DFT results

When Y₂MoRu₃ (R3̄m, no. 166) is calculated with r²SCAN, the plasma frequency is 4.68 eV, the rms Fermi velocity is 4.83 ×10⁵ m/s, the resistivity times mean free path is 11.8 ×10⁻¹⁶ Ω m², the lowest plasma frequency is 4.32 eV, the highest plasma frequency is 5.32 eV and the resistivity times mean free path along best axis is 9.75 ×10⁻¹⁶ Ω m².
When UAl (Pmma) is calculated with r²SCAN, the plasma frequency is 3.35 eV, the rms Fermi velocity is 2.66 ×10⁵ m/s, the resistivity times mean free path is 12.8 ×10⁻¹⁶ Ω m², the lowest plasma frequency is 2.99 eV, the highest plasma frequency is 3.84 eV and the resistivity times mean free path along best axis is 10.4 ×10⁻¹⁶ Ω m².
When Zr₅Pb₃Sn (P6₃/mcm, no. 193) is calculated with r²SCAN, the plasma frequency is 2.80 eV, the rms Fermi velocity is 3.66 ×10⁵ m/s, the resistivity times mean free path is 24.3 ×10⁻¹⁶ Ω m², the lowest plasma frequency is 2.27 eV, the highest plasma frequency is 3.64 eV and the resistivity times mean free path along best axis is 15.6 ×10⁻¹⁶ Ω m².
We ran r²SCAN on ordered Mg₂.₅Zn₀.₅Al (Cmcm, no. 63) and found that its plasma frequency is 6.02 eV, its rms Fermi velocity is 8.20 ×10⁵ m/s, its resistivity times mean free path is 12.3 ×10⁻¹⁶ Ω m², its lowest plasma frequency is 5.20 eV, its highest plasma frequency is 6.41 eV and its resistivity times mean free path along best axis is 11.0 ×10⁻¹⁶ Ω m².
When CaLa₂Zn₈ (Immm, no. 71) is calculated with r²SCAN, the plasma frequency is 2.86 eV, the rms Fermi velocity is 3.41 ×10⁵ m/s, the resistivity times mean free path is 22.2 ×10⁻¹⁶ Ω m², the lowest plasma frequency is 2.52 eV, the highest plasma frequency is 3.14 eV and the resistivity times mean free path along best axis is 18.6 ×10⁻¹⁶ Ω m².
We ran r²SCAN on Ta2NiPt (P4mm) and found that its plasma frequency is 4.71 eV, its rms Fermi velocity is 5.53 ×10⁵ m/s, its resistivity times mean free path is 12.6 ×10⁻¹⁶ Ω m², its lowest plasma frequency is 3.65 eV, its highest plasma frequency is 5.16 eV and its resistivity times mean free path along best axis is 10.5 ×10⁻¹⁶ Ω m².
When Ta2MnAl3 (R-3m) is calculated with r²SCAN, the plasma frequency is 2.07 eV, the rms Fermi velocity is 2.24 ×10⁵ m/s, the resistivity times mean free path is 28.2 ×10⁻¹⁶ Ω m², the lowest plasma frequency is 2.02 eV, the highest plasma frequency is 2.17 eV and the resistivity times mean free path along best axis is 25.7 ×10⁻¹⁶ Ω m².
When Y₃MgC (Pm3̄m, no. 221) is calculated with r²SCAN, the plasma frequency is 2.06 eV, the rms Fermi velocity is 3.27 ×10⁵ m/s, the resistivity times mean free path is 38.9 ×10⁻¹⁶ Ω m² and the spin polarisation of current is -73 %.
When HfCu (P4mm, no. 99) is calculated with r²SCAN, the plasma frequency is 3.00 eV, the rms Fermi velocity is 3.08 ×10⁵ m/s, the resistivity times mean free path is 19.2 ×10⁻¹⁶ Ω m², the lowest plasma frequency is 2.15 eV, the highest plasma frequency is 3.34 eV and the resistivity times mean free path along best axis is 15.8 ×10⁻¹⁶ Ω m².
We ran r²SCAN on CaRh4Ge2 (P42/mnm) and found that its plasma frequency is 3.38 eV, its rms Fermi velocity is 3.47 ×10⁵ m/s, its resistivity times mean free path is 16.6 ×10⁻¹⁶ Ω m², its lowest plasma frequency is 2.77 eV, its highest plasma frequency is 4.36 eV and its resistivity times mean free path along best axis is 10.3 ×10⁻¹⁶ Ω m².
We ran r²SCAN on AgGe₁₃Si₁₇P (Pm, no. 6) and found that its plasma frequency is 0.98 eV, its rms Fermi velocity is 2.45 ×10⁵ m/s, its resistivity times mean free path is 147 ×10⁻¹⁶ Ω m², its lowest plasma frequency is 0.42 eV, its highest plasma frequency is 1.39 eV and its resistivity times mean free path along best axis is 94.4 ×10⁻¹⁶ Ω m².
We ran r²SCAN on Cu₃NiS₄ (I4̄2m, no. 121) and found that its plasma frequency is 3.94 eV, its rms Fermi velocity is 3.74 ×10⁵ m/s, its resistivity times mean free path is 13.8 ×10⁻¹⁶ Ω m², its lowest plasma frequency is 3.93 eV, its highest plasma frequency is 3.95 eV and its resistivity times mean free path along best axis is 13.2 ×10⁻¹⁶ Ω m².
We ran r2SCAN+U on Ca₂FeO₄ (I4/mmm, no. 139) and found that its plasma frequency is 2.57 eV, its rms Fermi velocity is 5.93 ×10⁵ m/s, its resistivity times mean free path is 44.8 ×10⁻¹⁶ Ω m², its lowest plasma frequency is 0.83 eV, its highest plasma frequency is 3.09 eV and its resistivity times mean free path along best axis is 31.1 ×10⁻¹⁶ Ω m².
We ran r²SCAN on LaNi₂B₂C (lanthanum nickel borocarbide) (I4/mmm, no. 139) and found that its plasma frequency is 4.53 eV, its rms Fermi velocity is 5.07 ×10⁵ m/s, its resistivity times mean free path is 12.4 ×10⁻¹⁶ Ω m², its lowest plasma frequency is 3.79 eV, its highest plasma frequency is 4.87 eV and its resistivity times mean free path along best axis is 10.4 ×10⁻¹⁶ Ω m².
We ran r²SCAN on TiRhZn2 (F-43m) and found that its plasma frequency is 4.15 eV, its rms Fermi velocity is 3.58 ×10⁵ m/s and its resistivity times mean free path is 10.4 ×10⁻¹⁶ Ω m².
We ran r²SCAN on CrPd₂Si₃ (Pmc2₁, no. 26) and found that its plasma frequency is 2.66 eV, its rms Fermi velocity is 4.45 ×10⁵ m/s, its resistivity times mean free path is 34.6 ×10⁻¹⁶ Ω m², its lowest plasma frequency is 1.57 eV, its highest plasma frequency is 3.56 eV and its resistivity times mean free path along best axis is 22.7 ×10⁻¹⁶ Ω m².
We ran r²SCAN on MgZr₄In (Cmmm, no. 65) and found that its plasma frequency is 3.37 eV, its rms Fermi velocity is 3.47 ×10⁵ m/s, its resistivity times mean free path is 16.2 ×10⁻¹⁶ Ω m², its lowest plasma frequency is 2.46 eV, its highest plasma frequency is 3.76 eV and its resistivity times mean free path along best axis is 12.6 ×10⁻¹⁶ Ω m².
When La4NiPt2 (C2/m) is calculated with r²SCAN, the plasma frequency is 2.95 eV, the rms Fermi velocity is 3.79 ×10⁵ m/s, the resistivity times mean free path is 22.6 ×10⁻¹⁶ Ω m², the lowest plasma frequency is 2.53 eV, the highest plasma frequency is 3.29 eV and the resistivity times mean free path along best axis is 17.6 ×10⁻¹⁶ Ω m².
When Ni₈Rh₂Ge (C2/m, no. 12) is calculated with r²SCAN, the plasma frequency is 3.67 eV, the rms Fermi velocity is 2.40 ×10⁵ m/s, the resistivity times mean free path is 11.3 ×10⁻¹⁶ Ω m², the lowest plasma frequency is 3.39 eV, the highest plasma frequency is 3.85 eV and the resistivity times mean free path along best axis is 9.49 ×10⁻¹⁶ Ω m².
When BaPt₂SnBi (P2₁/m, no. 11) is calculated with r2SCAN+rVV10, the plasma frequency is 4.27 eV, the rms Fermi velocity is 6.28 ×10⁵ m/s, the resistivity times mean free path is 17.7 ×10⁻¹⁶ Ω m², the lowest plasma frequency is 3.43 eV, the highest plasma frequency is 4.70 eV and the resistivity times mean free path along best axis is 14.5 ×10⁻¹⁶ Ω m².
We ran r²SCAN on CaCu₂In₉ (I4₁/amd, no. 141) and found that its plasma frequency is 3.96 eV, its rms Fermi velocity is 6.91 ×10⁵ m/s, its resistivity times mean free path is 23.2 ×10⁻¹⁶ Ω m², its lowest plasma frequency is 3.62 eV, its highest plasma frequency is 4.56 eV and its resistivity times mean free path along best axis is 17.8 ×10⁻¹⁶ Ω m².
When Ti₅In₂Ga (I4/mmm, no. 139) is calculated with r²SCAN, the plasma frequency is 2.25 eV, the rms Fermi velocity is 2.09 ×10⁵ m/s, the resistivity times mean free path is 23.0 ×10⁻¹⁶ Ω m², the lowest plasma frequency is 1.41 eV, the highest plasma frequency is 2.57 eV and the resistivity times mean free path along best axis is 18.6 ×10⁻¹⁶ Ω m².
When Sc4Mg5Ag (P4/mmm) is calculated with r²SCAN, the plasma frequency is 2.51 eV, the rms Fermi velocity is 2.46 ×10⁵ m/s, the resistivity times mean free path is 23.0 ×10⁻¹⁶ Ω m², the lowest plasma frequency is 1.92 eV, the highest plasma frequency is 2.75 eV and the resistivity times mean free path along best axis is 19.2 ×10⁻¹⁶ Ω m².
When AgCr₂S₄ (C2/m, no. 12) is calculated with r²SCAN, the plasma frequency is 1.92 eV, the rms Fermi velocity is 2.56 ×10⁵ m/s, the resistivity times mean free path is 36.8 ×10⁻¹⁶ Ω m², the lowest plasma frequency is 1.76 eV, the highest plasma frequency is 2.02 eV and the resistivity times mean free path along best axis is 34.1 ×10⁻¹⁶ Ω m².